Calculated properties

Q: What does PBEsol give for Ag1 Ca2 I1 O6 (R3) (+3% [1-100] uniaxial strain)?
A: The lowest zone-center optical phonon frequency (negative if imaginary) is 57.15 cm-1, the relative permittivity ε_r (electronic contribution, averaged over directions) is 3.976 and the static refractive index n(0) averaged over directions is 1.994.

Task: estimate the r2SCAN result for ordered PbSe0.5Te0.5 (R-3m) (biaxially strained by +3% in the (0001) plane).
Answer: lowest zone-center optical phonon frequency (negative if imaginary) -44.35 cm-1

Q: What does r2SCAN give for Se3 Ta2 (P21/m) (biaxially strained by -2.4% in the (100) plane)?
A: The lowest zone-center optical phonon frequency (negative if imaginary) is 76.94 cm-1.

Q: What does MACE-MPA-0+D3(BJ) (machine-learned potential) give for Be2 S4 Se1 Zn3 (I-4m2)?
A: The lowest zone-center optical phonon frequency (negative if imaginary) is 70.58 cm-1.